Simulation summary

compound	case	method	remark	result
bare W(110) surface	reaction Hf(NEtMe)4 → Hf(NEtMe)3* + NEtMe* (Hf(NEtMe)4 = tetrakis(ethylmethylamido)hafnium) at a full inhibitor layer of aniline (bound by aniline → C6H6N* + ½ H2; 2.7 per nm²), 1.48 nm² cell, gas at 10 Pa	transition-state theory on r²SCAN+rVV10	not checked against measurements; from a constrained structure, not a true saddle; the final products' energy is unknown; the inhibitors move aside, over an unknown barrier; with estimated vibrations	log10 of the site-normalised net rate (s⁻¹) at 150 °C, parallel reactions not considered -38.1; log10 of the site-normalised net rate (s⁻¹) at 250 °C, parallel reactions not considered -32.2; log10 of the site-normalised net rate (s⁻¹) at 350 °C, parallel reactions not considered -28.1
amorphous HfO2 with 6.7×10¹⁴ OH/cm²	tetrakis(dimethylamido)hafnium adsorbed on a full inhibitor layer of benzotriazole (bound by benzotriazole + OH* → C6H4N3* + H2O; 4.2 per nm²), 1.19 nm² cell	transition-state theory on optB88-vdW//r²SCAN+rVV10	not checked against measurements; one patch of a glass that a learned potential made; with estimated vibrations	Arrhenius activation energy for molecular desorption (250 °C) 0.97 eV; log10 k_des (k_des in s⁻¹) for desorption of the intact molecule at 150 °C 7.5; log10 k_des (k_des in s⁻¹) for desorption of the intact molecule at 250 °C 9.7; log10 k_des (k_des in s⁻¹) for desorption of the intact molecule at 350 °C 11.2